Relaxed structures from a DFT study of XeF2 adsorbed on bare bixbyite Y2O3(111)

They can include metastable forms and reference structures, such as a clean host or a free molecule. Learned potentials proposed many of the starting structures, and made any amorphous part.

A slab (F2O72XeY48), relaxed in r2SCAN+rVV10 with the first 40 atoms held:
123
Lattice="14.9658 0 0 -7.4829 12.9608 0 0 0 29" pbc="T T F"
O -0.028 6.558 5
O -1.793 9.699 5
O 1.81 9.658 5.001
O 3.585 6.307 5.317
O -3.818 6.697 5.316
O 0.222 12.912 5.317
O 9.199 3.11 5.449
O 7.665 6.412 5.45
O 10.955 0.029 5.457
O 5.573 3.434 5.451
O 2.027 3.454 5.459
O 9.457 9.473 5.458
Y 7.277 2.026 5.811
Y 9.565 5.29 5.811
Y 5.596 5.64 5.811
Y -0.003 8.639 5.75
Y -1.866 5.791 5.893
Y 3.393 8.45 5.894
Y -1.538 11.675 5.894
Y 11.103 2.109 6.04
Y 3.754 2.286 6.041
Y 1.62 5.535 6.039
Y 7.582 8.562 6.041
Y -3.504 8.785 6.039
Y 1.873 11.597 6.039
Y 0.318 2.337 6.259
Y -5.621 11.512 6.259
Y 5.294 12.068 6.259
O 1.976 0.774 6.368
O 13.301 1.325 6.368
O 7.161 10.857 6.368
O 5.379 0.816 6.641
O 11.563 4.25 6.64
O 5.496 7.889 6.642
O -0.355 4.382 6.806
O 3.86 10.463 6.805
O -3.515 11.072 6.805
O -1.696 7.598 7.076
O 1.743 7.694 7.076
O -0.058 10.624 7.076
O 7.562 2.278 7.971
O 5.706 5.285 7.968
O 9.215 5.413 7.976
O 10.991 1.899 8.207
O 3.623 2.473 8.208
O 7.818 8.571 8.217
O 2 5.125 8.345
O 0.275 2.101 8.432
O -4.034 8.658 8.379
O 2.037 12.143 8.354
O 5.511 12.159 8.438
O -5.804 11.668 8.454
Y 5.578 1.337 8.807
Y 13.128 1.409 8.798
Y 10.996 4.173 8.796
Y 5.826 7.446 8.838
Y 7.174 10.656 8.817
Y 2.124 0.908 8.885
Y 0.006 4.32 9.006
Y 7.487 4.321 9.009
Y -3.741 10.801 9.032
Y 3.738 10.8 9.011
Y 9.107 1.182 9.221
Y 3.965 4.486 9.172
Y 1.828 7.235 9.211
Y 9.389 7.306 9.234
Y -2.106 7.74 9.228
Y 0.306 10.932 9.198
O 1.981 9.472 9.565
O -1.682 9.94 9.612
O 4.022 0.006 9.719
O 12.925 3.503 9.653
O -0.288 6.473 9.652
O 5.452 9.47 9.685
O 7.141 0.066 9.82
O 11.34 6.153 9.833
O 3.941 6.712 9.855
O 5.79 3.225 10.026
O 9.288 3.363 10.055
O 7.41 6.354 10.059
O 13.249 0.96 10.95
O 1.655 1.158 11.041
O 7.556 10.964 10.953
O 0.28 4.123 11.207
O -3.969 10.532 11.249
O 3.643 11.131 11.231
O 3.455 4.287 11.263
O 9.482 0.743 11.389
O 9.589 7.825 11.403
O 1.622 7.409 11.531
O -1.93 7.841 11.717
O 0.317 10.755 11.664
Y 2.183 9.532 11.756
Y -1.857 10.076 11.792
Y -1.704 3.133 11.868
Y -0.211 6.212 11.877
Y 7.387 0.07 11.992
Y 11.225 6.372 12.003
Y 5.586 9.95 11.999
Y -3.981 12.862 12.022
Y 11.58 0.172 12.124
Y 3.663 6.423 12.107
Y 9.369 3.001 12.22
Y 1.959 3.063 12.249
Y 5.425 3.351 12.194
Y 7.645 6.592 12.226
Y 9.033 9.903 12.156
Y 7.507 12.885 12.151
O 7.317 2.227 12.573
O -2.036 5.147 12.565
O 9.384 5.205 12.573
O 5.707 5.516 12.576
O 3.985 8.552 12.556
O -1.982 12.14 12.573
O 11.395 2.316 12.718
O 7.261 8.68 12.716
O 3.819 1.984 12.778
O -5.711 11.916 13.025
O 5.706 11.947 13.008
F 1.849 5.231 13.249
O -0.05 2.074 13.26
Xe -0.524 2.049 15.278
F -0.982 2.042 17.264

A slab (F2O72XeY48), relaxed in r2SCAN+rVV10 with the first 40 atoms held:
123
Lattice="14.9658 0 0 -7.4829 12.9608 0 0 0 29" pbc="T T F"
O -0.028 6.558 5
O -1.793 9.699 5
O 1.81 9.658 5.001
O 3.585 6.307 5.317
O -3.818 6.697 5.316
O 0.222 12.912 5.317
O 9.199 3.11 5.449
O 7.665 6.412 5.45
O 10.955 0.029 5.457
O 5.573 3.434 5.451
O 2.027 3.454 5.459
O 9.457 9.473 5.458
Y 7.277 2.026 5.811
Y 9.565 5.29 5.811
Y 5.596 5.64 5.811
Y -0.003 8.639 5.75
Y -1.866 5.791 5.893
Y 3.393 8.45 5.894
Y -1.538 11.675 5.894
Y 11.103 2.109 6.04
Y 3.754 2.286 6.041
Y 1.62 5.535 6.039
Y 7.582 8.562 6.041
Y -3.504 8.785 6.039
Y 1.873 11.597 6.039
Y 0.318 2.337 6.259
Y -5.621 11.512 6.259
Y 5.294 12.068 6.259
O 1.976 0.774 6.368
O 13.301 1.325 6.368
O 7.161 10.857 6.368
O 5.379 0.816 6.641
O 11.563 4.25 6.64
O 5.496 7.889 6.642
O -0.355 4.382 6.806
O 3.86 10.463 6.805
O -3.515 11.072 6.805
O -1.696 7.598 7.076
O 1.743 7.694 7.076
O -0.058 10.624 7.076
O 5.721 5.28 7.948
O 7.571 2.283 7.952
O 9.212 5.404 7.959
O 11.004 1.899 8.203
O 3.629 2.459 8.194
O 7.805 8.582 8.21
O 1.999 5.117 8.325
O 2.046 12.138 8.349
O 0.287 2.112 8.445
O -4.054 8.667 8.357
O 5.494 12.153 8.444
O -5.798 11.661 8.456
Y 5.583 1.339 8.801
Y 13.139 1.413 8.825
Y 11.014 4.164 8.804
Y 5.822 7.44 8.839
Y 7.168 10.671 8.837
Y 2.131 0.9 8.884
Y 7.494 4.32 8.996
Y 0.008 4.352 9.063
Y 3.969 4.473 9.148
Y -3.718 10.788 9.062
Y 3.709 10.778 9.054
Y 9.115 1.189 9.2
Y 1.85 7.213 9.223
Y 9.368 7.304 9.204
Y -2.144 7.745 9.228
Y 0.308 10.939 9.215
O -0.303 6.537 9.643
O 1.955 9.439 9.618
O -1.664 9.933 9.639
O -2.01 3.506 9.677
O 5.438 9.469 9.696
O -3.443 12.95 9.711
O 7.152 0.106 9.786
O 11.285 6.141 9.793
O 3.977 6.672 9.825
O 5.809 3.22 10.011
O 9.292 3.365 10.043
O 7.406 6.348 10.041
O 13.221 0.942 10.962
O 1.722 1.111 11.037
O 7.538 10.969 10.97
O 3.478 4.216 11.22
O 0.342 4.286 11.274
O -3.949 10.504 11.286
O 3.582 11.108 11.294
O 9.488 0.772 11.38
O 9.527 7.826 11.383
O 1.72 7.24 11.479
O 0.363 10.9 11.529
O -2.14 7.82 11.551
Y -0.316 6.451 11.904
Y 2.035 9.417 11.856
Y -1.712 10.001 11.866
Y 7.39 0.086 11.954
Y -1.619 3.142 11.97
Y 11.177 6.356 11.96
Y 5.548 9.946 11.992
Y -3.964 12.815 12.004
Y 11.563 0.178 12.141
Y 3.683 6.351 12.117
Y 9.366 3.015 12.211
Y 5.433 3.344 12.175
Y 7.63 6.586 12.211
Y 9.019 9.916 12.15
Y 0.021 0.024 12.25
Y 1.897 3.056 12.341
O -2.055 5.204 12.54
O 7.324 2.24 12.57
O 9.338 5.204 12.573
O 5.741 5.488 12.555
O 3.951 8.529 12.551
O -1.953 12.102 12.569
O 3.85 1.939 12.749
O 11.384 2.336 12.706
O 7.234 8.68 12.721
F -0.008 8.672 12.938
O 0.005 2.098 13.045
O -5.695 11.901 13.034
O 5.673 11.93 13.014
F 2.357 5.047 13.457
Xe -0.139 6.159 15.515

A slab (F2O72XeY48), relaxed in r2SCAN+rVV10 with the first 40 atoms held:
123
Lattice="14.9658 0 0 -7.4829 12.9608 0 0 0 29" pbc="T T F"
O -0.028 6.558 5
O -1.793 9.699 5
O 1.81 9.658 5.001
O 3.585 6.307 5.317
O -3.818 6.697 5.316
O 0.222 12.912 5.317
O 9.199 3.11 5.449
O 7.665 6.412 5.45
O 10.955 0.029 5.457
O 5.573 3.434 5.451
O 2.027 3.454 5.459
O 9.457 9.473 5.458
Y 7.277 2.026 5.811
Y 9.565 5.29 5.811
Y 5.596 5.64 5.811
Y -0.003 8.639 5.75
Y -1.866 5.791 5.893
Y 3.393 8.45 5.894
Y -1.538 11.675 5.894
Y 11.103 2.109 6.04
Y 3.754 2.286 6.041
Y 1.62 5.535 6.039
Y 7.582 8.562 6.041
Y -3.504 8.785 6.039
Y 1.873 11.597 6.039
Y 0.318 2.337 6.259
Y -5.621 11.512 6.259
Y 5.294 12.068 6.259
O 1.976 0.774 6.368
O 13.301 1.325 6.368
O 7.161 10.857 6.368
O 5.379 0.816 6.641
O 11.563 4.25 6.64
O 5.496 7.889 6.642
O -0.355 4.382 6.806
O 3.86 10.463 6.805
O -3.515 11.072 6.805
O -1.696 7.598 7.076
O 1.743 7.694 7.076
O -0.058 10.624 7.076
O 7.553 2.282 7.979
O 5.681 5.273 7.978
O 9.206 5.398 7.978
O 10.998 1.895 8.216
O 3.621 2.482 8.217
O 7.819 8.576 8.215
O 0.289 2.111 8.443
O 2.006 5.128 8.356
O -4.049 8.655 8.357
O -5.801 11.649 8.44
O 2.032 12.135 8.355
O 5.502 12.157 8.439
Y 2.129 0.873 8.848
Y 5.575 1.34 8.81
Y 13.138 1.406 8.848
Y 11.012 4.158 8.808
Y 5.852 7.455 8.808
Y 7.17 10.675 8.837
Y -0.005 4.322 9.015
Y 7.48 4.318 9.021
Y -3.738 10.801 9.013
Y 3.736 10.799 9.013
Y 9.109 1.181 9.224
Y 3.949 4.478 9.222
Y 1.825 7.225 9.2
Y 9.382 7.294 9.22
Y -2.143 7.762 9.2
Y 0.307 10.93 9.2
O -0.297 6.53 9.594
O 1.972 9.441 9.595
O -1.683 9.948 9.594
O -2.014 3.506 9.678
O 5.444 9.463 9.67
O -3.442 12.946 9.681
O 7.14 0.064 9.82
O 11.334 6.151 9.819
O 3.965 6.741 9.819
O 5.752 3.236 10.056
O 9.282 3.362 10.056
O 7.405 6.357 10.06
O 13.223 0.937 10.981
O 1.684 1.02 10.981
O 7.524 10.989 10.965
O 0.352 4.266 11.22
O -3.969 10.527 11.22
O 3.615 11.135 11.222
O 9.463 0.745 11.393
O 3.4 4.388 11.389
O 9.577 7.817 11.386
O 1.658 7.314 11.667
O -1.985 7.865 11.665
O 0.315 10.741 11.667
Y -0.324 6.303 11.775
Y 2.182 9.53 11.774
Y -1.866 10.085 11.775
Y 7.377 0.076 11.993
Y -1.632 3.11 11.991
Y 11.204 6.353 11.993
Y 3.856 6.528 11.993
Y 5.6 9.995 11.972
Y -3.987 12.809 11.998
Y 11.561 0.184 12.141
Y 1.863 2.853 12.129
Y 9.016 9.917 12.102
Y 9.363 2.998 12.224
Y 5.395 3.348 12.223
Y 7.681 6.614 12.231
Y -0.005 0.015 12.379
O 7.294 2.225 12.583
O -2.036 5.189 12.574
O 9.383 5.205 12.581
O 5.761 5.528 12.581
O 4.006 8.608 12.57
O -1.981 12.124 12.578
O 3.812 1.938 12.713
O 11.372 2.328 12.719
O 7.259 8.7 12.73
O 0.023 2.124 13.023
O -5.681 11.857 13.053
O 5.64 11.905 13.054
F -0.034 0.059 14.904
Xe 7.435 11.169 15.719
F 7.455 9.374 16.615

A slab (F2O72XeY48), relaxed in r2SCAN+rVV10 with the first 40 atoms held:
123
Lattice="14.9658 0 0 -7.4829 12.9608 0 0 0 29" pbc="T T F"
O -0.028 6.558 5
O -1.793 9.699 5
O 1.81 9.658 5.001
O 3.585 6.307 5.317
O -3.818 6.697 5.316
O 0.222 12.912 5.317
O 9.199 3.11 5.449
O 7.665 6.412 5.45
O 10.955 0.029 5.457
O 5.573 3.434 5.451
O 2.027 3.454 5.459
O 9.457 9.473 5.458
Y 7.277 2.026 5.811
Y 9.565 5.29 5.811
Y 5.596 5.64 5.811
Y -0.003 8.639 5.75
Y -1.866 5.791 5.893
Y 3.393 8.45 5.894
Y -1.538 11.675 5.894
Y 11.103 2.109 6.04
Y 3.754 2.286 6.041
Y 1.62 5.535 6.039
Y 7.582 8.562 6.041
Y -3.504 8.785 6.039
Y 1.873 11.597 6.039
Y 0.318 2.337 6.259
Y -5.621 11.512 6.259
Y 5.294 12.068 6.259
O 1.976 0.774 6.368
O 13.301 1.325 6.368
O 7.161 10.857 6.368
O 5.379 0.816 6.641
O 11.563 4.25 6.64
O 5.496 7.889 6.642
O -0.355 4.382 6.806
O 3.86 10.463 6.805
O -3.515 11.072 6.805
O -1.696 7.598 7.076
O 1.743 7.694 7.076
O -0.058 10.624 7.076
O 7.526 2.315 7.948
O 5.674 5.276 7.959
O 9.197 5.415 7.952
O 11.015 1.913 8.194
O 3.626 2.469 8.211
O 7.813 8.581 8.203
O -4.059 8.664 8.35
O 2.047 12.133 8.325
O 1.998 5.118 8.357
O -5.796 11.643 8.444
O 5.504 12.153 8.446
O 0.277 2.11 8.456
Y 2.135 0.873 8.837
Y 5.606 1.323 8.839
Y 11.008 4.166 8.8
Y 5.847 7.457 8.805
Y 7.166 10.673 8.826
Y 13.115 1.396 8.884
Y 7.471 4.33 8.996
Y 9.102 1.201 9.148
Y -0.007 4.347 9.062
Y -3.712 10.785 9.055
Y 3.704 10.792 9.063
Y 3.951 4.461 9.204
Y 1.841 7.232 9.229
Y 9.372 7.3 9.201
Y -2.151 7.758 9.215
Y 0.305 10.957 9.223
O -0.294 6.553 9.64
O 1.968 9.43 9.644
O -1.675 9.934 9.617
O -2.017 3.505 9.711
O 5.445 9.467 9.678
O -3.443 12.936 9.695
O 7.193 0.108 9.824
O 11.292 6.141 9.786
O 3.999 6.703 9.794
O 5.759 3.24 10.041
O 9.267 3.421 10.01
O 7.4 6.365 10.044
O 13.136 0.936 11.037
O 1.692 1.045 10.97
O 7.534 10.979 10.963
O 9.57 0.903 11.219
O 0.354 4.289 11.286
O -3.934 10.509 11.294
O 3.593 11.113 11.275
O 3.419 4.339 11.384
O 9.548 7.83 11.381
O -2.145 7.825 11.529
O 0.347 10.83 11.479
O 1.774 7.197 11.551
Y -0.329 6.477 11.865
Y 2.047 9.462 11.905
Y -1.696 10.015 11.855
Y -1.639 3.121 12.004
Y 11.19 6.356 11.954
Y 3.867 6.502 11.961
Y 5.565 9.987 11.972
Y -3.911 12.792 11.991
Y 7.619 0.014 12.116
Y 1.863 2.853 12.15
Y 9.024 9.925 12.142
Y 14.929 0.006 12.25
Y 9.348 3.033 12.175
Y 5.442 3.315 12.211
Y 7.666 6.604 12.211
Y 11.365 0.115 12.34
O 3.996 8.58 12.544
O -1.885 12.118 12.549
O 7.337 2.228 12.555
O -2.027 5.218 12.569
O 9.358 5.222 12.57
O 5.784 5.485 12.573
O 3.825 1.926 12.721
O 11.355 2.364 12.749
O 7.245 8.691 12.707
F -0.03 8.618 12.935
O 0.018 2.078 13.034
O -5.691 11.909 13.015
O 5.657 11.917 13.045
F 1.927 12.477 13.456
Xe 2.174 9.768 15.528

A slab (F2O72XeY48, net moment 2 μB), relaxed in r2SCAN+rVV10 with the first 40 atoms held:
123
Lattice="14.9658 0 0 -7.4829 12.9608 0 0 0 29" pbc="T T F"
O -0.028 6.558 5
O -1.793 9.699 5
O 1.81 9.658 5.001
O 3.585 6.307 5.317
O -3.818 6.697 5.316
O 0.222 12.912 5.317
O 9.199 3.11 5.449
O 7.665 6.412 5.45
O 10.955 0.029 5.457
O 5.573 3.434 5.451
O 2.027 3.454 5.459
O 9.457 9.473 5.458
Y 7.277 2.026 5.811
Y 9.565 5.29 5.811
Y 5.596 5.64 5.811
Y -0.003 8.639 5.75
Y -1.866 5.791 5.893
Y 3.393 8.45 5.894
Y -1.538 11.675 5.894
Y 11.103 2.109 6.04
Y 3.754 2.286 6.041
Y 1.62 5.535 6.039
Y 7.582 8.562 6.041
Y -3.504 8.785 6.039
Y 1.873 11.597 6.039
Y 0.318 2.337 6.259
Y -5.621 11.512 6.259
Y 5.294 12.068 6.259
O 1.976 0.774 6.368
O 13.301 1.325 6.368
O 7.161 10.857 6.368
O 5.379 0.816 6.641
O 11.563 4.25 6.64
O 5.496 7.889 6.642
O -0.355 4.382 6.806
O 3.86 10.463 6.805
O -3.515 11.072 6.805
O -1.696 7.598 7.076
O 1.743 7.694 7.076
O -0.058 10.624 7.076
O 7.525 2.319 7.947
O 5.673 5.278 7.959
O 9.199 5.416 7.954
O 11.019 1.906 8.199
O 3.623 2.472 8.209
O 7.813 8.583 8.205
O 2.05 12.139 8.333
O 1.99 5.115 8.363
O -4.058 8.668 8.354
O -5.796 11.644 8.447
O 5.507 12.149 8.446
O 0.268 2.1 8.459
Y 2.141 0.875 8.825
Y 5.601 1.328 8.835
Y 11.01 4.165 8.8
Y 5.847 7.45 8.794
Y 7.173 10.672 8.818
Y 13.113 1.381 8.886
Y 7.469 4.337 8.993
Y 9.091 1.209 9.137
Y -0.014 4.345 9.063
Y -3.705 10.787 9.057
Y 3.705 10.799 9.055
Y 3.948 4.466 9.201
Y 1.837 7.231 9.223
Y 9.376 7.302 9.2
Y -2.15 7.76 9.211
Y 0.306 10.961 9.224
O -0.297 6.55 9.637
O -1.668 9.935 9.616
O 12.944 3.47 9.737
O 1.981 9.438 9.65
O 5.447 9.461 9.679
O -3.442 12.943 9.698
O 7.186 0.111 9.821
O 11.298 6.136 9.788
O 3.997 6.712 9.786
O 5.756 3.244 10.037
O 9.263 3.427 10.004
O 7.398 6.37 10.043
O 1.689 1.061 10.956
O 7.517 10.996 10.963
O 13.117 0.857 11.074
O 9.539 0.922 11.216
O 0.34 4.295 11.285
O -3.927 10.515 11.292
O 3.637 11.136 11.286
O 3.419 4.355 11.371
O 9.55 7.845 11.372
O 1.769 7.202 11.549
O -2.139 7.824 11.527
O 0.359 10.84 11.479
Y -0.333 6.473 11.864
Y 2.044 9.452 11.902
Y 5.558 9.94 11.914
Y -1.688 10.016 11.852
Y -1.638 3.138 12.022
Y 11.191 6.364 11.954
Y 3.866 6.5 11.952
Y -3.893 12.802 12
Y 7.58 0.026 12.112
Y 1.882 2.878 12.139
Y 9.026 9.936 12.13
Y 0.055 0.055 12.196
Y 9.313 3.065 12.168
Y 5.423 3.322 12.207
Y 7.661 6.62 12.21
Y 11.258 0.17 12.313
O 4.003 8.58 12.536
O 7.321 2.24 12.555
O -2.033 5.217 12.589
O 9.349 5.243 12.573
O 5.784 5.498 12.572
O -1.887 12.11 12.56
O 3.82 1.931 12.719
O 11.329 2.385 12.736
O 7.24 8.715 12.706
F -0.021 8.624 12.938
O 0.031 2.087 13.027
O -5.691 11.924 13.01
O 5.662 11.96 13.065
F 1.902 12.518 13.473
Xe 2.16 9.786 15.523
